Computed values

Ru(0001), with a full layer of H in fcc hollows, C atom (in a molecule with no bond to the surface; bonded to N and 2 C; C-N 1.36 Å, C-C 1.40 to 1.41 Å) of intact adsorbed benzotriazole, coverage 0.99 per nm² by r2SCAN ΔSCF on r2SCAN+rVV10 geometries (remark: not checked against measurements) => initial-state part of the C 1s shift (relative to C bonded to N and 2 C in gaseous benzotriazole, 1.36, 1.39 and 1.41 Å from its heavy neighbours, after adding the adsorbate-free surface's work function) 0.38 eV
clean Cu(111) surface, C atom (bonded to 3 H and Si) of intact adsorbed SiMe(NMe2)3, adsorbate coverage of 1.14 per nm² by r2SCAN ΔSCF on r2SCAN+rVV10 geometries (remark: not checked against measurements) => initial-state part of the C 1s shift (relative to C bonded to 3 H and Si in gaseous SiMe(NMe2)3, after adding the adsorbate-free surface's work function) 2.01 eV
clean (100)-oriented TiN surface, C atom (bonded to 3 H and C; one of 2 alike) of intact adsorbed iPrOH, adsorbate coverage of 0.86 per nm² by r2SCAN ΔSCF on r2SCAN+rVV10 geometries (remark: not checked against measurements) => initial-state part of the C 1s shift (relative to C bonded to 3 H and C in gaseous iPrOH, a mean over 2 such atoms, after adding the adsorbate-free surface's work function) 0.45 eV
HfO2(-111) (monoclinic, clean surface), C atom (in C11H10Co2O5; bonded to O and Co; one of 4 alike) of the adsorbed product of the step CCTBA → CO* + C11H10Co2O5* (CCTBA dissociates at its Co-C bond), adsorbate coverage of 0.76 per nm² by r2SCAN ΔSCF on r2SCAN+rVV10 geometries (remark: not checked against measurements; the product may have lower forms) => initial-state part of the C 1s shift (relative to C bonded to O and Co in gaseous CCTBA, a mean over 6 such atoms) 0.38 eV
NH2- and NH-covered beta-phase Si3N4(0001) (6.0 and 6.0 per nm², respectively), C atom (in a molecule with no bond to the surface; bonded to 2 C and 2 Co) of intact adsorbed dicobalt hexacarbonyl tert-butylacetylene, adsorbate coverage of 0.67 per nm² by r2SCAN ΔSCF on r2SCAN+rVV10 geometries (remark: not checked against measurements) => initial-state part of the C 1s shift (relative to C bonded to 2 C and 2 Co in gaseous CCTBA) -0.25 eV
AlN(0001) with NH3 adsorbed on a quarter of the first-layer Al atoms and NH2 on all the others, C atom (in CO2; bonded to 2 O, and to N of the surface) of reacted CO2 (turned into CH2NO2 (with NH2 from the slab, on Al)), adsorbate coverage of 1.00 per nm² by r2SCAN ΔSCF on r2SCAN+rVV10 geometries (remark: not checked against measurements; the slab has an unscreened polarization field; other products may be lower) => C 1s binding-energy shift excluding final-state relaxation, relative to C coordinated to 2 O in gaseous CO2 -1.46 eV
La2O3(0001) (hexagonal, hydroxylated, 10.0 OH/nm²), C atom (in C8H20N2OTa; bonded to 2 H, N and C; one of 2 alike) of the adsorbed product of the step O-Ta(NtBu)(NEt2)2* + H2O → O-Ta(NtBu)(NEt2)(OH)* + HNEt2 (earlier: Ta(NtBu)(NEt2)3 binds at O-H and loses NEt2 as HNEt2), adsorbate coverage of 0.83 per nm² by r2SCAN ΔSCF on r2SCAN+rVV10 geometries (remark: not checked against measurements; one of several forms of this termination; the surface is metastable, as it has a lower form; the product may have lower forms) => initial-state part of the C 1s shift (relative to C bonded to 2 H, N and C in gaseous Ta(NtBu)(NEt2)3, a mean over 6 such atoms) -0.73 eV
clean W(110) surface, C atom (in C5H13O2Si; bonded to 3 H and C) of reacted Si(nPr)(OMe)3 (split into C5H13O2Si (on W) and CH3O (on W)), adsorbate coverage of 0.67 per nm² by r2SCAN ΔSCF on r2SCAN+rVV10 geometries (remark: not checked against measurements; other products may be lower) => initial-state part of the C 1s shift (relative to C bonded to 3 H and C in gaseous Si(nPr)(OMe)3, after adding the adsorbate-free surface's work function) 0.95 eV